Calculated properties

## tetragonal BiNaCs2Br6 [I4/m]
r²SCAN+rVV10 results
lowest optic-mode frequency ω_opt,min: 22 1/cm
maximum phonon frequency ω_max: 202 1/cm

## LiN3 [C2/m]
r²SCAN results
lowest optic-mode frequency ω_opt,min: 117 1/cm
ω_max(Γ) without LO-TO splitting: 2160 1/cm
root mean square phonon frequency ω_rms: 747 1/cm

## tetragonal ZnYAsO [P4/nmm]
r²SCAN+rVV10 results
lowest optic-mode frequency ω_opt,min: 58 1/cm
maximum zone-center phonon frequency with LO-TO splitting: 565 1/cm
summed width of the hyperbolic frequency windows: 267 1/cm

## trigonal TaO4Cl [P321]
r²SCAN+rVV10 results
lowest optic-mode frequency ω_opt,min: -31 1/cm
maximum zone-center phonon frequency with LO-TO splitting: 947 1/cm

## triclinic Be2OsC6N6 [P1]
r²SCAN+rVV10 results
lowest optic-mode frequency ω_opt,min: 135 1/cm
maximum zone-center phonon frequency with LO-TO splitting: 2249 1/cm
summed width of the hyperbolic frequency windows: 495 1/cm
lowest IR-active phonon frequency: 173 1/cm

## Ra2LaI2Br5 [P21/m]
r²SCAN+rVV10 results
lowest optic-mode frequency ω_opt,min: 19 1/cm
maximum phonon frequency ω_max: 152 1/cm

## monoclinic NbO2Cl [P2_1/m]
r²SCAN+rVV10 results
lowest optic-mode frequency ω_opt,min: 63 1/cm
maximum zone-center phonon frequency with LO-TO splitting: 943 1/cm
summed width of the hyperbolic frequency windows: 605 1/cm
lowest IR-active phonon frequency: 131 1/cm

## celestine (SrSO4) [Pnma]
r²SCAN+rVV10 results
lowest optic-mode frequency ω_opt,min: 27 1/cm
maximum zone-center phonon frequency with LO-TO splitting: 1264 1/cm
summed width of the hyperbolic frequency windows: 428 1/cm
lowest IR-active phonon frequency: 49 1/cm